Calculated properties

compound	symmetry	case	functional	remark	electron work function [eV]
Sc3Ru3BP2	No. 189	(10-10) slab, 11.3 Å thick film	r2SCAN+SOC	-	3.7
ScAgAs2	-	(101) film, thickness ≈ 11 Å, indices referred to the ordered cell, Cd substituted for the outermost Ag	r²SCAN	-	3.4
NbMoS2Se2	-	P substituting for S (next to 1 Mo and 2 Nb) in a sheet, 1/12 substitution	r²SCAN	doubtful	5.7
MgAgCu2	-	(100) film, film thickness ca. 10 Å, Miller indices {110} in the underlying tetragonal lattice, Au substitution at the outermost Ag positions	HSE	-	3.9
IrIn	No. 12	(100) slab, 6.5 Å thick film	DFT-LDA	doubtful: the cells may differ in a second way, such as a distortion that only some of them made, so their differences needn't come from the stated change	4.2
Sc3CoIn2	No. 123	(110) slab, 4.5 Å thick film	HSE	-	3.8
MgZrNi2	-	(010) film, about 10 Å thick (on the ordered crystal's own axes), with In for the outermost Mg	r²SCAN	-	4.1
SrLaAgIn	No. 216	(110) slab, 11.0 Å thick film	GGA-PBEsol	-	3.0